Calculated properties

When a substitutional Ru impurity at the Hf site in baddeleyite-type HfO2 (charge +1, spin 3/2, about C1 symmetry, nucleus: O with 1 Ru at 2.06 Å and 3 Hf at 2.20 to 2.43 Å, 2.06 Å from the atom with the most spin) is calculated with r2SCAN on HSE06 geometries, the ¹⁷O quadrupole coupling constant is -3.53 MHz and the spin-up minus spin-down electron count in the atom's Voronoi cell is 0.104 electrons.
We ran r2SCAN on HSE06 geometries on Ga on Si's site in alpha-quartz SiO2 (P3221) (charge +1, spin 1, about C1 symmetry, nucleus: O with 2 Si at 1.59 to 1.64 Å, 2.48 Å from the atom with the most spin) (remark: HSE06, which gave the structure, may spread the hole too far; the sign means little, as η is near 1) and found that its ¹⁷O quadrupole coupling constant is -4.51 MHz.